Calculated properties

| Formula | Space group | Functional | Volume per atom [Å3/atom] |
|---|---|---|---|
| Sn3S4Se2 | P-3m1 | PBE+D3(BJ) | 23.5 |